Computed values

## PtCd₂O₄ (space group #65)
WC results
volume: 14.0 Å^3/atom

## Ni₇W (space group #187)
MACE-MPA-0 (machine-learned potential) results
bulk modulus B_0: 225 GPa